First-principles data

| Crystal | Functional | Remark | Calculated Eg (with band tails) [eV] |
|---|---|---|---|
| amorphous Si21.4Y15.5O57.5N5.7 | hybrid DFT (HSE06) | a learned potential made the glass | 4.933 |
| amorphous Si20.1Al18.6O47.8N13.5 | hybrid DFT (HSE06) | a learned potential made the glass | 4.517 |
| amorphous Mg55Si37Ta8 oxynitride with 8% N | hybrid DFT (HSE06) | a learned potential made the glass | 4.848 |
| amorphous Al16.9Si14.7Ta5.1O55.1N8.2 | hybrid DFT (HSE06) | a learned potential made the glass | 4.287 |